First-principles data

## Al4La (I4/mmm)
MS2 results
remark: doubtful: it includes the strain energy of another functional's geometry
formation energy per atom: -0.40 eV/atom
measured: Al4La (phase not stated): formation enthalpy -42.2 kcal/mol (298 K)